First-principles data

near-interfacial V_O with a neighboring 2 O → 2 N substitution in the a-SiO₂/a-InGaZnO₄ stack (model 2), 2.3 Å into the amorphous InGaZnO4 from interface 1
functional: HISS
remark: one site in one model; the glass itself may hold the carrier; a nearby site is lower; a lower state of another sort isn't counted; the defect moves or rebonds away from this site; includes a wider rearrangement of the stack; an unsure charge correction; its depth differs with its charge; the same calculation in HSE06 missed its lab check
(+4/0) charge transition level above the VBM of amorphous InGaZnO₄: 2.68 eV

O-deficient site (V_O) with 2 Cl added, close to the a-Al₂O₃/a-InGaZnO₄ interface, 0.2 Å into the amorphous InGaZnO4 from interface 1
functional: HSE06
remark: one site in one model; a metastable level; this method missed its lab check
(+1/0) charge transition level above the VBM of amorphous InGaZnO₄: 1.06 eV